Simulation summary

BaSrTi2O6 (BST50) (Pm, No. 6) / PBE0 / calculated band gap: 4.40 eV [measured: Ba0.5Sr0.5TiO3 (alloy, Pm-3m): optical gap = 3.96 eV (film)]
HfZrNbN3 (Imm2), +1% uniaxial strain along [100] / PET-MAD-S 1.6 (machine-learned potential) / volume: 11.6 Å³ per atom